LiAs3 (C2/m) was studied in HSE06, where its theoretical band gap equals 0.0 eV.
Within WC, SnPb3S2Te2 (P3m1) (at 6 GPa) is found to have a density of states within about 0.2 eV of the Fermi level of 0.372 states/eV per atom.
SbGa3P3As (R3m) was studied in optB86b-vdW, where its density of states within about 0.2 eV of the Fermi level equals 0.358 states/eV per atom.
wurtzite BP (+2% uniaxial strain along [11-20]) was studied in GFN1-xTB (tight binding), where its energy relative to the unstrained cell equals 4.904 meV/atom and its uniaxial stress, positive in tension equals 6.471 GPa.
NbNi2Ga (Fm-3m) (on the lattice of VNi2Ga) was studied in r2SCAN, where its magnetic moment equals 0.0 μB/atom.
ZrTi3N2 (Imma) (at 8 GPa) was studied in r2SCAN+D3(BJ), where its volume equals 13 Å³/atom.
Ga2BaO4 (P21) was studied in vdW-DF2 (remark: doubtful), where its hole mass (harmonic mean over directions) equals 2.350 m_e.
Within PBEsol, Zr3SeS (Cmcm) is found to have a formation energy of -1.2 eV/atom.
Within r2SCAN, Cu3Au-type PtCu3 is found to have an electron-phonon coupling constant λ of 0.128 and an electrons' mean free path at 300 K of 30.15 nm.
W2InScO8 (P-3m1) was studied in PBEsol, where its formation energy equals -2.3 eV/atom.
Within MACE-MPA-0 (machine-learned potential), AlAsO4 (I-4) (on the lattice of AlPO4) is found to have a shear modulus (Hill average) of 17.16 GPa, a Young's modulus (Hill average) of 41.44 GPa, an elastic constant C11 of 58.75 GPa, an elastic constant C12 of -9.95 GPa, an elastic constant C13 of 18.84 GPa and an elastic constant C33 of 42.56 GPa.
Within vdW-DF2, CdTe (+2% biaxial strain in the (111) plane, other dimensions held) is found to have an energy relative to the unstrained cell of 5.458 meV/atom and a mean in-plane stress, positive in tension of 1.207 GPa.
Al10TaW (P312) was studied in HSE06, where its theoretical band gap equals 0.0 eV.
Within SevenNet-l3i5 (machine-learned potential), Ti5In (P-62m) (+0.5% biaxial strain in the (0001) plane) is found to have a lowest optical phonon at the zone centre (negative if imaginary) of 62.11 cm⁻¹.
Ag2GeTe2O (Cmc21) was studied in r2SCAN (remark: doubtful: the gap is so narrow that the bands may be inverted), where its electron effective mass equals 0.35 m_e.
NiPtAgW (I-4m2) (on the lattice of WRhPtNi) was studied in r2SCAN+rVV10, where its density of states within about 0.2 eV of the Fermi level equals 0.755 states/eV per atom, its mean Fermi velocity equals 2.881 10⁵ m/s and its largest spin moment on one atom equals 0.000 μB.